Relaxed structures from a DFT study of these cases:
- an O vacancy with added Se near the interface of amorphous Al2O3 on amorphous InGaZnO4
- an O vacancy near the interface of amorphous Al2O3 on amorphous InGaZnO4

They can include metastable forms and reference structures, such as a clean host or a free molecule. Learned potentials proposed many of the starting structures, and made any amorphous part.

A periodic cell (Al52Ga20In20O157SeZn20, charge +6), relaxed in HSE06:
270
Lattice="11 0 0 0 11 0 0 0 25.6374" pbc="T T T"
Ga 8.339 3.747 0.283
O 7.54 9.47 0.252
O 0.272 9.906 0.256
In 2.611 3.897 0.521
Zn 6.926 0.252 0.628
Zn 3.562 0.497 0.679
O 5.646 7.222 0.657
Ga 5.754 5.343 0.981
In 9.394 9.093 0.99
O 5.841 3.246 1.145
In 3.572 7.517 1.115
O 9.018 5.289 1.168
In 10.968 6.125 1.173
O 1.406 7.691 1.187
O 3.899 5.308 1.49
O 9.126 2.649 1.575
Zn 0.017 2.893 1.623
O 3.143 2.152 1.748
O 3.291 9.864 1.742
O 0.466 0.961 1.764
Zn 1.416 9.622 1.84
O 0.959 4.445 2.276
O 5.765 0.269 2.362
Ga 5.656 2.104 2.493
O 9.62 7.583 2.51
O 8.798 10.577 2.461
O 6.365 5.634 2.816
Zn 8.344 6.015 2.84
Ga 10.35 0.327 3.037
O 4.234 7.73 3.157
Zn 8.717 3.005 3.381
Zn 4.595 4.771 3.384
Ga 2.823 1.973 3.525
O 0.352 9.711 3.524
In 4.353 9.902 3.511
O 7.096 2.106 3.684
O 0.936 6.724 3.842
O 4.562 2.769 3.894
Ga 1.306 4.887 4.036
Ga 10.61 7.991 4.001
In 7.372 10.923 4.033
Zn 2.754 7.204 4.239
In 6.012 7.268 4.318
O 9.514 4.373 4.442
O 2.962 0.363 4.485
O 10.036 1.443 4.458
O 6.066 9.355 4.465
O 1.688 2.953 4.567
O 3.146 5.261 4.585
O 8.044 6.952 4.864
Zn 1.6 9.88 4.974
Ga 5.937 2.577 5.278
O 6.495 4.314 5.329
Zn 10.788 3.143 5.402
O 2.987 8.676 5.491
O 8.622 10.079 5.559
O 6.605 0.965 5.811
O 10.651 8.179 5.848
In 8.291 5.115 5.932
O 0.84 4.831 5.997
O 5.377 6.742 6.229
In 2.773 3.98 6.317
In 9.857 0.499 6.356
Zn 2.623 0.738 6.5
In 8.6 8.245 6.545
O 0.841 10.686 6.638
O 4.636 3 6.695
Zn 0.223 6.465 6.74
Zn 5.584 4.92 7.011
In 3.663 7.475 7.076
O 10.13 2.486 7.153
O 9.324 6.346 7.386
In 6.554 10.803 7.442
O 4.252 0.08 7.46
O 2.224 2.349 7.583
Ga 0.764 9.168 7.723
O 3.577 5.407 7.773
O 1.571 7.487 7.777
O 7.403 4.414 7.889
O 7.122 8.875 7.927
O 8.611 0.484 8.079
Ga 4.368 1.986 8.278
In 8.154 2.542 8.469
O 6.201 1.602 8.634
O 10.121 9.125 8.637
In 0.484 2.783 8.777
O 4.278 8.237 8.935
Zn 8.696 5.432 9.005
Ga 3.87 10.138 9.025
O 1.991 9.678 9.118
Ga 3.467 5.033 9.545
O 4.351 3.354 9.641
O 9.631 3.746 9.601
In 6.265 8.213 9.719
O 3.426 0.968 9.774
Zn 1.988 7.804 9.818
In 9.547 10.973 9.886
O 5.574 10.206 10.003
O 0.258 1.108 10.055
O 1.843 3.955 10.051
Ga 9.784 7.988 10.084
O 8.121 7.037 10.198
O 5.245 5.614 10.387
O 0.207 6.924 10.388
Zn 6.304 1.03 10.492
O 8.199 1.503 10.548
Zn 1.786 0.034 10.595
Ga 3.094 2.555 10.785
O 2.876 6.363 10.864
O 9.643 9.426 11.281
In 0.969 5.382 11.53
In 9.308 2.878 11.623
Se 5.488 4.43 11.62
O 2.776 9.731 11.697
Zn 4.629 10.229 11.835
O 5.555 8.338 12.042
O 5.296 1.073 12.133
O 3.899 3.9 12.13
O 2.359 1.725 12.22
Zn 7.916 6.395 12.154
Ga 4.227 6.958 12.159
O 10.954 3.79 12.337
O 8.127 4.536 12.377
O 5.583 5.67 12.786
O 10.002 1.243 12.906
Ga 0.811 1.247 13.131
Ga 9.765 9.04 13.103
O 8.171 7.975 13.161
O 0.463 8.269 13.352
Ga 2.182 9.18 13.362
O 3.193 7.519 13.482
O 0.916 5.601 13.628
Ga 6.156 1.246 13.687
Zn 3.048 2.903 13.751
Ga 6.528 8.602 13.762
O 7.573 2.368 13.907
O 1.345 10.768 14.02
Al 7.999 4.102 14.092
Al 0.172 4.092 14.167
O 6.401 10.413 14.213
O 1.147 2.608 14.322
Al 0.651 7.013 14.617
O 9.474 9.996 14.607
O 9.548 3.868 14.849
In 9.255 1.084 14.901
O 7.436 5.57 14.928
O 3.088 9.323 15.077
O 5.751 7.716 15.209
O 5.319 1.472 15.367
O 4.092 5.836 15.417
Al 3.587 7.595 15.374
O 10.126 7.232 15.459
O 3.212 3.449 15.606
Al 5.789 5.814 15.752
O 1.923 6.881 15.77
Al 1.932 10.471 15.757
Al 6.195 0.006 15.95
O 0.779 4.322 16.01
Al 9.833 8.978 16.037
Al 2.511 5.16 16.06
Al 8.575 6.537 16.063
Al 1.313 2.544 16.174
O 7.863 0.389 16.329
O 2.262 1.088 16.297
O 10.528 1.958 16.369
Al 4.663 2.798 16.42
O 8.198 8.295 16.387
O 0.434 9.679 16.422
O 5.828 4.131 16.548
Al 9.769 3.593 16.738
O 5.497 9.748 16.865
Al 6.522 8.252 16.982
O 8.934 5.176 17.137
O 8.081 2.866 17.256
O 6.699 6.407 17.28
O 3.93 7.716 17.308
Al 7.272 4.412 17.578
O 2.701 10.217 17.651
O 2.551 5.223 17.832
Al 7.93 1.24 17.891
O 4.3 2.04 17.929
Al 4.14 9.333 17.914
O 1.531 2.638 18.06
Al 0.954 9.617 18.148
Al 2.638 1.101 18.171
Al 2.733 6.895 18.363
O 10.326 3.543 18.505
O 6.459 0.581 18.602
O 1.391 7.986 18.6
O 10.207 9.134 18.641
Al 1.197 4.369 18.687
O 6.736 8.49 18.744
O 9.362 0.886 18.824
Al 10.915 1.852 18.818
O 0.896 0.27 18.869
O 0.134 5.779 18.89
Al 7.227 6.8 19.201
O 7.458 4.8 19.293
Al 9.475 5.085 19.256
O 8.964 6.852 19.333
Al 10.713 7.47 19.32
Al 5.127 1.561 19.489
O 4.543 9.376 19.66
Al 9.49 10.342 19.709
Al 6.371 9.972 19.835
O 3.378 0.92 19.86
O 3.478 6.756 19.956
O 1.914 4.278 20.366
O 5.961 6.412 20.381
O 0.497 1.959 20.526
O 6.014 2.838 20.461
O 7.987 10.219 20.514
Al 0.984 0.221 20.789
Al 6.151 4.649 20.817
Al 4.85 7.785 20.77
O 5.589 0.393 20.875
O 2.084 9.798 20.874
O 9.801 4.72 20.962
O 0.119 7.493 21.04
Al 3.77 10.519 20.959
Al 2.974 5.517 21.098
O 10.444 10.422 21.135
Al 1.35 3.057 21.531
O 6.208 8.821 21.461
O 4.395 4.604 21.672
Al 6.618 1.694 21.834
Al 1.677 8.194 21.798
Al 0.077 5.807 21.854
O 3.617 8.242 22.035
Al 7.608 9.649 22.15
O 1.842 6.308 22.189
O 8.283 2.372 22.274
O 7.212 4.876 22.305
Al 8.896 4.218 22.411
O 2.714 2.479 22.547
O 1.01 0.484 22.591
O 0.475 4.027 22.674
O 3.883 10.966 22.755
Al 4.16 3.402 22.945
Al 10.619 10.253 22.915
O 7.004 0.133 23.02
O 9.068 9.099 23.016
O 5.618 2.421 23.145
O 9.785 5.944 23.112
Al 2.49 0.867 23.335
O 0.78 8.867 23.304
Al 6.614 5.792 23.696
O 5.056 6.468 23.667
Al 4.142 7.919 23.662
Al 5.361 10.85 23.727
Al 9.295 7.477 23.767
Al 8.719 1.727 23.878
O 10.012 0.544 24.232
O 9.361 3.542 24.237
O 7.599 7.19 24.22
O 5.347 9.154 24.252
Al 0.145 3.935 24.359
O 4.086 3.514 24.721
O 2.843 8.05 24.829
O 2.173 0.517 24.994
Al 5.729 2.638 25.012
Al 1.053 8.387 25.024
O 6.758 4.659 25.109
O 5.203 0.816 25.239
O 7.511 1.974 25.183
O 10.29 7.648 25.246
Al 6.531 8.233 25.181
O 1.045 5.116 25.297
O 0.66 2.578 25.372
Al 0.465 0.742 25.501

A periodic cell (Al52Ga20In20O157SeZn20, charge +5, net moment 1 μB), relaxed in HSE06:
270
Lattice="11 0 0 0 11 0 0 0 25.6374" pbc="T T T"
O 7.545 9.496 0.228
O 0.272 9.93 0.227
Ga 8.33 3.762 0.272
In 2.622 3.945 0.541
O 5.669 7.227 0.621
Zn 6.932 0.27 0.679
Zn 3.564 0.526 0.697
Ga 5.698 5.339 1.004
In 9.4 9.124 0.957
O 9.052 5.293 1.129
In 3.596 7.54 1.068
O 5.823 3.265 1.157
In 10.998 6.147 1.171
O 1.421 7.728 1.153
O 3.861 5.394 1.416
O 9.116 2.66 1.561
Zn 0.005 2.914 1.616
O 0.456 0.979 1.75
O 3.181 2.18 1.778
Zn 1.414 9.66 1.819
O 3.279 9.904 1.754
O 0.991 4.439 2.257
O 5.74 0.299 2.374
O 9.623 7.596 2.447
O 8.76 10.627 2.413
Ga 5.574 2.132 2.506
O 6.386 5.685 2.785
Zn 8.347 6.027 2.778
Ga 10.324 0.345 3.015
O 4.306 7.797 3.095
Zn 8.706 2.978 3.372
Ga 2.799 2.023 3.549
O 0.323 9.732 3.474
In 4.27 9.949 3.567
O 7.045 2.147 3.69
O 0.961 6.725 3.731
Zn 4.894 4.798 3.773
Ga 10.619 7.987 3.932
In 7.361 0.002 4.03
O 4.544 2.749 3.968
Ga 1.37 4.902 4.017
Zn 2.785 7.209 4.081
In 6.055 7.428 4.26
O 10.017 1.487 4.419
O 9.472 4.388 4.407
O 2.886 0.416 4.505
O 6.015 9.503 4.543
O 1.673 3.012 4.585
O 3.193 5.301 4.601
O 8.044 7.009 4.783
Zn 1.498 9.899 4.995
O 6.358 4.407 5.228
Ga 5.925 2.609 5.342
O 2.979 8.737 5.298
Zn 10.775 3.214 5.405
O 8.665 10.107 5.462
O 10.642 8.188 5.747
In 8.247 5.165 5.849
O 6.802 1.125 5.922
O 0.839 4.913 5.967
O 5.381 6.855 6.139
In 9.811 0.55 6.336
In 2.748 4.066 6.4
Zn 2.594 0.83 6.497
In 8.626 8.291 6.489
O 0.81 10.735 6.644
O 4.644 3.075 6.747
Zn 0.195 6.537 6.73
In 3.599 7.535 6.908
Zn 5.603 5.068 7.01
O 10.128 2.505 7.128
O 9.277 6.378 7.316
O 4.252 0.18 7.431
In 6.503 10.862 7.458
O 2.196 2.411 7.6
O 7.428 4.363 7.694
O 3.622 5.509 7.732
O 1.561 7.607 7.693
O 7.108 8.928 7.807
Ga 0.784 9.287 7.819
O 8.601 0.47 8.088
Ga 4.367 2.12 8.349
In 8.125 2.521 8.434
O 6.176 1.645 8.703
O 10.135 9.106 8.656
In 0.419 2.764 8.81
O 4.088 8.365 8.752
Zn 8.552 5.446 8.943
Ga 3.832 10.256 8.991
O 1.974 9.82 9.166
In 6.124 8.094 9.41
Ga 4.183 5.368 9.493
O 9.503 3.704 9.582
O 5.854 6.107 9.583
O 4.342 3.54 9.722
Zn 2.216 7.831 9.744
O 3.479 1.112 9.784
In 9.517 10.912 9.907
O 5.534 10.127 9.96
O 0.202 1.08 10.06
Ga 9.981 7.93 10.12
O 1.644 3.845 10.151
O 8.441 6.921 10.226
O 0.514 7.002 10.414
Zn 6.284 0.955 10.519
O 8.169 1.403 10.603
Zn 1.82 0.121 10.679
Ga 2.995 2.709 10.773
O 3.198 6.337 10.802
O 9.727 9.372 11.304
In 1.044 5.341 11.502
In 9.258 2.85 11.595
O 2.799 9.691 11.704
Zn 4.664 10.156 11.854
Zn 7.855 6.323 12
O 2.271 1.647 12.141
O 5.326 0.999 12.198
Se 5.523 4.031 12.225
Ga 4.232 7.017 12.214
O 5.518 8.382 12.236
O 3.806 3.793 12.361
O 10.747 3.953 12.373
O 7.923 4.419 12.401
O 5.594 5.699 12.508
O 9.971 1.241 12.926
Ga 0.767 1.189 13.125
Ga 9.741 8.925 13.096
O 8.163 7.848 13.179
O 0.47 8.212 13.353
Ga 2.173 9.149 13.355
O 3.124 7.453 13.519
O 1.083 5.511 13.633
Ga 6.184 1.151 13.759
Zn 2.988 2.761 13.818
Ga 6.558 8.552 13.83
O 7.599 2.275 14.026
O 1.332 10.73 14.031
Al 7.972 4.027 14.131
Al 0.147 4.088 14.154
O 1.095 2.578 14.302
O 6.463 10.362 14.323
Al 0.715 6.943 14.576
O 9.468 9.915 14.592
In 9.251 0.999 14.919
O 9.533 3.926 14.881
O 7.371 5.486 14.971
O 3.078 9.285 15.088
O 5.756 7.658 15.275
O 5.326 1.42 15.435
O 4.081 5.78 15.401
O 10.156 7.146 15.396
Al 3.568 7.552 15.394
O 3.175 3.38 15.658
Al 5.756 5.777 15.837
O 1.913 6.841 15.81
Al 1.912 10.42 15.766
O 0.761 4.288 16.019
Al 8.614 6.447 15.987
Al 9.846 8.889 15.998
Al 6.222 10.976 16.05
Al 2.494 5.11 16.059
Al 1.286 2.513 16.177
O 2.215 1.042 16.304
O 7.907 0.321 16.398
O 10.502 1.939 16.365
O 8.223 8.182 16.383
O 0.415 9.622 16.436
Al 4.639 2.75 16.462
O 5.781 4.092 16.628
Al 9.754 3.577 16.744
O 5.502 9.686 16.9
Al 6.543 8.193 17.001
O 8.917 5.162 17.161
O 8.066 2.85 17.265
O 3.907 7.671 17.315
O 6.641 6.354 17.364
Al 7.256 4.394 17.612
O 2.686 10.178 17.662
O 2.543 5.182 17.837
Al 7.936 1.231 17.919
Al 4.126 9.286 17.916
O 4.255 1.987 17.961
O 1.51 2.606 18.069
Al 2.608 1.057 18.188
Al 0.936 9.582 18.167
Al 2.711 6.855 18.366
O 10.314 3.522 18.514
O 6.439 0.569 18.583
O 1.377 7.952 18.615
Al 1.187 4.34 18.691
O 10.204 9.111 18.687
Al 10.908 1.837 18.836
O 6.772 8.469 18.757
O 0.884 0.247 18.873
O 9.358 0.883 18.862
O 0.129 5.752 18.905
Al 7.229 6.77 19.215
O 7.471 4.755 19.331
Al 9.469 5.056 19.279
Al 10.7 7.442 19.342
O 8.961 6.819 19.373
Al 5.098 1.521 19.507
O 4.545 9.338 19.657
Al 9.487 10.331 19.729
Al 6.37 9.939 19.837
O 3.348 0.869 19.891
O 3.476 6.73 19.957
O 1.913 4.26 20.368
O 5.957 6.382 20.385
O 0.5 1.945 20.536
O 5.995 2.807 20.465
O 7.978 10.222 20.524
Al 0.991 0.208 20.796
Al 6.149 4.621 20.826
Al 4.854 7.756 20.767
O 5.583 0.357 20.873
O 2.059 9.764 20.865
O 9.81 4.687 20.982
Al 3.758 10.455 20.981
Al 2.977 5.496 21.1
O 0.11 7.465 21.058
O 10.44 10.429 21.15
Al 1.355 3.043 21.539
O 6.218 8.792 21.455
O 4.394 4.581 21.673
Al 6.611 1.671 21.835
Al 1.666 8.179 21.798
Al 0.086 5.783 21.868
O 3.625 8.275 22.012
O 1.857 6.306 22.189
Al 7.601 9.639 22.156
O 8.27 2.363 22.269
O 7.202 4.864 22.316
Al 8.881 4.206 22.419
O 2.721 2.463 22.542
O 1.024 0.469 22.597
O 0.509 4.032 22.682
O 3.885 10.952 22.768
Al 10.617 10.255 22.923
O 7.003 0.13 23.018
Al 4.159 3.386 22.952
O 9.067 9.097 23.016
O 5.612 2.397 23.149
O 9.792 5.93 23.12
Al 2.499 0.863 23.343
O 0.775 8.864 23.293
O 5.052 6.481 23.613
Al 4.157 7.943 23.639
Al 6.603 5.794 23.702
Al 5.365 10.867 23.744
Al 9.303 7.471 23.761
Al 8.708 1.728 23.877
O 10.007 0.553 24.222
O 9.356 3.541 24.219
O 7.603 7.19 24.204
O 5.367 9.162 24.235
Al 0.14 3.954 24.361
O 4.08 3.505 24.721
O 2.854 8.092 24.795
O 2.178 0.545 25.005
Al 5.727 2.649 25.024
Al 1.06 8.403 25.013
O 6.738 4.66 25.111
O 7.505 1.986 25.184
O 10.298 7.664 25.231
Al 6.55 8.246 25.168
O 5.206 0.824 25.256
O 1.043 5.138 25.285
O 0.646 2.595 25.366
Al 0.464 0.767 25.494

A periodic cell (Al52Ga20In20O157SeZn20, charge +4), relaxed in HSE06:
270
Lattice="11 0 0 0 11 0 0 0 25.6374" pbc="T T T"
O 7.55 9.513 0.223
O 0.267 9.943 0.227
Ga 8.322 3.787 0.274
In 2.614 3.968 0.521
O 5.678 7.23 0.623
Zn 6.944 0.287 0.708
Zn 3.568 0.552 0.709
Ga 5.697 5.343 1.03
In 9.396 9.134 0.969
O 5.824 3.286 1.145
O 9.028 5.311 1.145
In 3.595 7.552 1.072
O 1.418 7.75 1.144
In 10.979 6.169 1.175
O 3.848 5.419 1.374
O 9.117 2.667 1.542
Zn 0.008 2.931 1.611
O 0.447 0.997 1.741
O 3.15 2.214 1.75
Zn 1.418 9.681 1.821
O 3.283 9.935 1.766
O 0.965 4.476 2.231
O 5.755 0.354 2.377
O 9.609 7.608 2.45
O 8.744 10.661 2.401
Ga 5.582 2.183 2.516
O 6.367 5.66 2.82
Zn 8.373 5.964 2.869
Ga 10.315 0.364 3.008
O 4.29 7.808 3.088
Zn 8.709 2.965 3.355
Ga 2.781 2.071 3.527
O 0.327 9.771 3.474
In 4.228 9.964 3.608
O 7.017 2.237 3.724
O 0.961 6.756 3.694
O 4.52 2.802 3.935
Zn 4.883 4.834 3.854
Ga 10.631 8.02 3.91
In 7.341 0.059 4.034
Ga 1.351 4.93 3.995
Zn 2.777 7.234 4.108
In 6.03 7.465 4.252
O 9.984 1.513 4.4
O 9.386 4.447 4.356
O 2.881 0.475 4.496
O 1.615 3.047 4.516
O 6.008 9.54 4.513
O 3.157 5.324 4.606
O 7.979 6.98 4.802
Zn 1.485 9.996 5.028
O 2.954 8.797 5.258
Ga 5.843 2.632 5.381
Zn 10.742 3.238 5.393
O 6.197 4.456 5.41
O 8.623 10.133 5.456
O 10.57 8.187 5.708
O 6.776 1.161 5.914
O 0.771 4.935 5.912
In 8.197 5.128 5.876
O 5.306 7.024 6.145
In 9.792 0.563 6.339
In 2.688 4.093 6.407
Zn 2.74 0.958 6.492
In 8.592 8.29 6.465
O 4.385 2.761 6.635
Zn 0.151 6.559 6.7
O 0.752 10.743 6.662
In 3.507 7.613 6.953
O 9.98 2.554 7.079
Zn 5.669 5.391 7.186
O 9.243 6.373 7.312
In 6.475 10.841 7.405
O 4.273 10.993 7.351
O 1.945 2.453 7.485
O 1.5 7.639 7.616
O 7.427 4.352 7.72
O 3.582 5.522 7.677
O 7.103 8.922 7.802
Ga 0.752 9.295 7.837
O 8.555 0.446 8.07
Ga 4.449 2.181 8.384
In 8.125 2.508 8.425
O 6.19 1.632 8.699
O 10.101 9.076 8.675
In 0.346 2.808 8.776
O 4.015 8.363 8.844
Zn 8.553 5.434 8.953
Ga 3.826 10.277 8.979
O 5.797 6.106 9.222
O 1.939 9.873 9.164
In 6.083 8.107 9.386
Ga 4.101 5.398 9.469
O 4.277 3.583 9.621
O 9.491 3.705 9.59
O 3.503 1.141 9.666
In 9.443 10.861 9.883
O 0.057 1.11 9.959
O 5.533 10.124 9.963
O 1.624 3.86 10.131
Ga 9.964 7.897 10.136
Zn 2.272 8.063 10.121
O 8.418 6.885 10.254
Zn 1.718 0.211 10.542
Zn 6.271 0.965 10.543
O 0.546 7.062 10.473
O 8.157 1.372 10.631
Ga 3.011 2.746 10.772
O 3.224 6.334 10.841
O 9.711 9.347 11.316
In 1.067 5.346 11.483
In 9.316 2.793 11.587
O 2.782 9.522 11.631
Zn 4.646 10.085 11.828
O 2.168 1.521 11.904
Zn 7.761 6.268 12.021
O 5.307 0.903 12.215
O 5.537 8.347 12.245
O 3.81 3.752 12.28
Se 5.686 3.904 12.304
O 5.727 5.693 12.328
Ga 4.314 6.9 12.273
O 10.736 3.999 12.368
O 7.944 4.33 12.412
O 10.082 1.265 12.966
Ga 0.89 1.192 13.144
Ga 9.755 8.869 13.092
O 8.181 7.793 13.209
Ga 2.21 9.103 13.35
O 0.505 8.173 13.358
O 3.176 7.403 13.542
O 1.17 5.456 13.654
Ga 6.163 1.134 13.766
Ga 6.577 8.529 13.829
Zn 3.04 3.279 13.887
O 1.408 10.702 14.027
O 7.65 2.17 14.06
Al 7.939 3.945 14.139
Al 0.147 4.066 14.133
O 1.235 2.627 14.262
O 6.492 10.332 14.335
Al 0.762 6.902 14.572
O 9.506 9.874 14.584
In 9.287 0.956 14.908
O 9.536 3.911 14.871
O 7.383 5.436 14.982
O 3.114 9.251 15.092
O 5.767 7.62 15.279
O 4.087 5.737 15.42
O 10.195 7.104 15.382
Al 3.606 7.525 15.402
O 5.36 1.387 15.474
O 3.169 3.393 15.784
Al 5.774 5.733 15.841
O 1.934 6.835 15.835
Al 1.951 10.396 15.764
Al 8.65 6.4 15.948
O 0.757 4.276 16.04
Al 9.877 8.849 15.985
Al 6.272 10.941 16.048
Al 2.489 5.121 16.133
Al 1.342 2.506 16.175
O 2.233 1.016 16.324
O 10.553 1.93 16.33
O 7.956 0.268 16.418
O 8.255 8.13 16.373
O 0.444 9.594 16.435
Al 4.668 2.709 16.49
Al 9.799 3.566 16.726
O 5.8 4.057 16.651
O 5.537 9.657 16.901
Al 6.574 8.158 16.995
O 8.941 5.146 17.16
O 8.102 2.826 17.256
O 3.928 7.647 17.333
O 6.643 6.324 17.378
Al 7.288 4.368 17.608
O 2.712 10.15 17.672
Al 7.962 1.21 17.915
O 2.546 5.188 17.893
Al 4.16 9.268 17.915
O 4.268 1.956 17.987
O 1.533 2.594 18.083
Al 2.623 1.032 18.2
Al 0.954 9.566 18.167
Al 2.731 6.86 18.401
O 10.334 3.507 18.515
O 6.466 0.554 18.594
O 1.387 7.939 18.634
Al 1.187 4.324 18.715
O 10.22 9.099 18.693
Al 10.932 1.825 18.833
O 6.8 8.452 18.752
O 0.904 0.232 18.873
O 9.384 0.873 18.864
O 0.133 5.739 18.92
Al 7.24 6.749 19.206
O 7.492 4.728 19.331
Al 9.477 5.039 19.282
O 8.969 6.803 19.383
Al 10.705 7.43 19.35
Al 5.112 1.493 19.523
O 4.57 9.319 19.659
Al 9.505 10.322 19.732
Al 6.393 9.922 19.833
O 3.357 0.838 19.912
O 3.492 6.73 19.988
O 1.916 4.256 20.39
O 5.97 6.363 20.378
O 0.515 1.935 20.537
O 6.003 2.79 20.472
O 7.996 10.213 20.528
Al 1.012 0.2 20.796
Al 6.16 4.605 20.824
Al 4.88 7.742 20.783
O 5.602 0.335 20.881
O 2.061 9.745 20.865
O 9.816 4.676 20.989
Al 3.767 10.414 20.999
Al 2.986 5.487 21.117
O 0.114 7.456 21.067
O 10.456 10.428 21.152
O 6.246 8.772 21.457
Al 1.358 3.032 21.551
O 4.404 4.567 21.671
Al 6.623 1.657 21.84
Al 1.669 8.176 21.805
Al 0.094 5.776 21.875
O 3.646 8.309 22.011
O 1.871 6.312 22.201
Al 7.613 9.636 22.161
O 8.276 2.36 22.272
O 7.204 4.863 22.318
Al 8.88 4.205 22.423
O 2.728 2.456 22.544
O 1.04 0.465 22.596
O 0.518 4.034 22.687
O 3.897 10.95 22.778
Al 4.169 3.373 22.948
Al 10.626 10.26 22.926
O 7.014 0.125 23.024
O 9.08 9.101 23.018
O 5.618 2.384 23.149
O 9.797 5.933 23.123
O 0.782 8.867 23.297
Al 2.51 0.86 23.35
O 5.053 6.496 23.576
Al 4.166 7.961 23.642
Al 6.601 5.803 23.7
Al 9.307 7.475 23.764
Al 5.377 10.876 23.758
Al 8.711 1.736 23.885
O 10.015 0.565 24.215
O 9.353 3.552 24.217
O 7.604 7.2 24.198
O 5.378 9.168 24.242
Al 0.133 3.97 24.362
O 4.083 3.508 24.71
O 2.862 8.108 24.794
O 2.18 0.549 25.009
Al 5.729 2.655 25.025
Al 1.063 8.415 25.02
O 6.736 4.675 25.106
O 7.505 1.995 25.183
O 10.295 7.675 25.233
Al 6.561 8.253 25.179
O 5.209 0.834 25.262
O 1.028 5.163 25.274
O 0.648 2.609 25.356
Al 0.466 0.78 25.496
